When Sc2Ru6BC (space group Fm-3m) is calculated with r²SCAN, the free-carrier plasma energy without interband screening is 3.98 eV, the lowest bulk plasmon energy is 10.33 eV, the αs (opaque sample) is 48 %, the daylight transmission at 10 nm thickness is 29 % and the average interband ε₂ between 800 and 2500 nm is 24. We ran r2SCAN+rVV10 on CaInBi4 (space group Cmcm) and found that its free-carrier plasma energy without interband screening is 5.59 eV, its lowest principal unscreened plasma frequency is 5.17 eV, its lowest bulk plasmon energy is 13.37 eV, its localized surface plasmon resonance quality factor −ε1/ε2 at 633 nm is 1.4, its αs (opaque sample) is 22 % and its daylight transmission at 10 nm thickness is 27 %. We ran r²SCAN on Zr6GeTe2 (space group P-62m) and found that its free-carrier plasma energy without interband screening is 2.05 eV, its lowest principal unscreened plasma frequency is 1.98 eV, its lowest bulk plasmon energy is 17.71 eV, its localized surface plasmon resonance quality factor −ε1/ε2 at 633 nm is 0.17, its αs (opaque sample) is 43 % and its daylight transmission at 10 nm thickness is 23 %. When Ba2CaZn6 (space group P6/mmm) is calculated with r²SCAN, the free-carrier plasma energy without interband screening is 4.52 eV, the lowest principal unscreened plasma frequency is 4.40 eV, the lowest bulk plasmon energy is 9.91 eV, the localized surface plasmon resonance quality factor −ε1/ε2 at 633 nm is 1.4, the αs (opaque sample) is 29 % and the daylight transmission at 10 nm thickness is 48 %. We ran r²SCAN on Sr2IrSi2 (space group C2/m) and found that its free-carrier plasma energy without interband screening is 2.73 eV, its lowest principal unscreened plasma frequency is 1.85 eV, its lowest bulk plasmon energy is 13.62 eV, its αs (opaque sample) is 55 %, its daylight transmission at 10 nm thickness is 34 % and its width of the hyperbolic frequency range is 0.00 eV. When HfNbMo6 (space group Amm2) is calculated with r²SCAN, the free-carrier plasma energy without interband screening is 6.88 eV, the lowest principal unscreened plasma frequency is 6.63 eV, the lowest bulk plasmon energy is 11.12 eV, the localized surface plasmon resonance quality factor −ε1/ε2 at 633 nm is 0.09, the αs (opaque sample) is 32 % and the daylight transmission at 10 nm thickness is 15 %. When YMnFe4 (space group F-43m) is calculated with r²SCAN, the free-carrier plasma energy without interband screening is 3.52 eV, the lowest bulk plasmon energy is 8.90 eV, the localized surface plasmon resonance quality factor −ε1/ε2 at 633 nm is 0.17, the αs (opaque sample) is 39 %, the daylight transmission at 10 nm thickness is 22 % and the average interband ε₂ between 800 and 2500 nm is 37. When Ca3Rh4Sn2 (space group C2/m) is calculated with r²SCAN, the free-carrier plasma energy without interband screening is 3.51 eV, the lowest principal unscreened plasma frequency is 2.26 eV, the lowest bulk plasmon energy is 11.03 eV, the localized surface plasmon resonance quality factor −ε1/ε2 at 633 nm is 0.20, the αs (opaque sample) is 44 % and the daylight transmission at 10 nm thickness is 33 %. We ran r²SCAN on CoInSn (space group F-43m) and found that its free-carrier plasma energy without interband screening is 3.85 eV, its lowest bulk plasmon energy is 13.71 eV, its localized surface plasmon resonance quality factor −ε1/ε2 at 633 nm is 0.08, its αs (opaque sample) is 39 %, its daylight transmission at 10 nm thickness is 24 % and its average interband ε₂ between 800 and 2500 nm is 37. We ran r²SCAN on La2Au3Zn4Ga (space group P-4m2) and found that its free-carrier plasma energy without interband screening is 4.51 eV, its lowest principal unscreened plasma frequency is 2.93 eV, its lowest bulk plasmon energy is 12.00 eV, its localized surface plasmon resonance quality factor −ε1/ε2 at 633 nm is 0.58, its αs (opaque sample) is 34 % and its daylight transmission at 10 nm thickness is 32 %. When ZrMo4 (space group I4/m) is calculated with r²SCAN, the free-carrier plasma energy without interband screening is 6.51 eV, the lowest principal unscreened plasma frequency is 6.21 eV, the lowest bulk plasmon energy is 10.95 eV, the localized surface plasmon resonance quality factor −ε1/ε2 at 633 nm is 0.12, the αs (opaque sample) is 33 % and the daylight transmission at 10 nm thickness is 15 %. We ran r²SCAN on Sr3ScIn4 (space group P4/mmm) and found that its free-carrier plasma energy without interband screening is 4.27 eV, its lowest principal unscreened plasma frequency is 3.28 eV, its lowest bulk plasmon energy is 10.67 eV, its localized surface plasmon resonance quality factor −ε1/ε2 at 633 nm is 0.42, its αs (opaque sample) is 39 % and its daylight transmission at 10 nm thickness is 32 %.